First-principles data

* NaIr3GaAl2 (001) (P4/nmm): r²SCAN+rVV10 work function φ 2.0 eV
* TiW2B4 (P42/mmc), (112) surface: r²SCAN work function φ 4.6 eV
* Pt2Zn (001) (P2/m): r²SCAN work function φ 5.0 eV
* TaNi5TeSe (010) (Cmmm), spin-paired calculation: r²SCAN+rVV10 work function φ 4.5 eV